Simulation summary

formula; symmetry; method; CIELAB lightness; CIELAB red-green coordinate a*; CIELAB yellow-blue coordinate b*; CIE 1976 a,b chroma
Ni2RhZn; Cmmm; r²SCAN; 84; 2; 3; 4
Hf6CO; C2/m; r²SCAN; 77; -2; 2; 3
ScTe; P63/mmc; r²SCAN; 54; 20; 2; 20
Hf3Te4; C2/m; r2SCAN+rVV10; 62; -1; -5; 5
Zn3Cu2Y; P6/mmm; r²SCAN; 80; 5; 24; 24
Pd8Ti2As; Immm; r²SCAN; 81; -2; 1; 2
GaPd14Mg; P4/mmm; r²SCAN; 85; 1; 4; 4
Sr8Pt2In; C2/m; r²SCAN; 77; 0.00; 9; 9
La4BaSb5; Immm; r2SCAN+rVV10; 61; 3; -6; 7
Ni2InAl; P4/mmm; r²SCAN; 73; -7; 0.00; 7
Ru6MoSc5; Immm; r²SCAN; 78; 0.00; 1; 1
NiZrB4; Pbam; r²SCAN; 72; 0.00; 6; 6
SnPtYb; P-62m; r²SCAN; 74; 6; -3; 7
Al2Zn9Sr3; Immm; r²SCAN; 85; 1; 0.00; 1
In3ZnBa; I4mm; r²SCAN; 80; 2; -5; 6
LaAlGe; I41md; r²SCAN; 72; 4; 1; 4
CuIr2Ru; P4/mmm; r²SCAN; 88; -1; 1; 1
Y2IrIn; P4/mmm; r²SCAN; 74; 2; 1; 2
Sc2Pt; P-62m; r²SCAN; 68; 5; 1; 5
Sn3Sb2As; I4/mmm; r2SCAN+rVV10; 92; 0.00; -1; 1
TaNb2S6; C2/m; r2SCAN+rVV10; 64; 10; 15; 18
Zr2FeZn; P4/mmm; r²SCAN; 75; 0.00; -2; 2
CuZrMg14; P-6m2; r²SCAN; 90; 2; 1; 2
ZnRu6Ti5; Immm; r²SCAN; 81; -1; -2; 2